## La2Bi (101) (I4/mmm), outermost layer Bi, subsurface La
r2SCAN+rVV10 results
E_vac − EF: 3.36 eV

## BaPdSi (100) (P213), outermost layer Pd, subsurface Ba
DFT (r2SCAN) results
half the trace of the surface stress tensor (tensile positive): 0.3 N/m

## ordered ZnGe0.5Si0.5P2 (I-4), vacancy on the zinc sublattice (V_{Zn}), Wyckoff position 2c at (0, 0.5, 0.25)
r2SCAN with HSE06 band edges results
remark: further charges may be stable
ZPL energy for electron capture by the +2 charge state: 1.37 eV
relaxation energy for electron capture in charge state +2: 0.21 eV
mean energy of the phonons coupled to electron capture by a center of charge +2: 33 meV
S (Huang–Rhys, lower bound) for e⁻ capture at q = +2: 6.4
classical nonradiative multiphonon (NMP) barrier for electron capture in charge state +2: 1.56 eV
emission peak energy for radiative electron capture in charge state +2: 1.15 eV

## CaGe(PO4)2 (100) (C2/c), outermost layer a half-occupied layer of Ca, subsurface O, from the bulk band edges
DFT (r2SCAN) results
E_vac − E_CBM: -0.10 eV

## ZnMo2O4 (110) (Fd-3m), outermost layer 0.5 O (out of MoO2), subsurface ZnMoO2, from the bulk band edges
r2SCAN+U results
ionization energy: 5.58 eV

## ZrSnF6 (P2/c), Al on Zr's site, in the growth that favours it most
r2SCAN+rVV10 with HSE06 band edges results
remark: further charges may be stable
formation energy (EF = Eg/2): 1.61 eV

## bixbyite In2O3, nitrogen–hydrogen defect pair (N_{O}–H_{i})
hybrid DFT (HSE06) results
remark: N_O–H_i(+6) is lower with its parts further apart; N_O–H_i(+6) may not be converged; the host may rearrange around N_O–H_i(+6)
magnetic moment (q = +6): 0 μ_B

## Mg2SiO4 (Cmc21), phosphorus substituting for silicon (P_{Si})
DD-RSH-CAM results
(−/+) CTL above the VBM: 5.94 eV
(−/+) CTL below the CBM: 2.76 eV

## Ca4P2Te (110) (I-42d), outermost layer a half-occupied layer of Ca, subsurface P, Ca, Te, Ca, P, 2 Ca and P
r2SCAN+rVV10 results
surface energy per unit area: 1.02 J/m^2

## GdRhBr6 (C2)
r2SCAN+rVV10 results
monolayer total magnetic moment: 7 μB per formula unit
layer thickness between outermost atomic planes: 3.03 angstrom
bulk interlayer spacing: 6.23 angstrom
d_min (interlayer, atom to atom): 3.75 angstrom

## Ni5O4(AsO4)2 (C2/m), (110) surface, ending in O over O
DFT (r2SCAN) results
surface energy per unit area: 1.01 J/m^2

## GaS0.25Se0.75 (P63/mmc), randomly substituted solid solution
hybrid DFT (HSE06) results
energy separation between the VBM and the lowest conduction band at the K point: 2.25 eV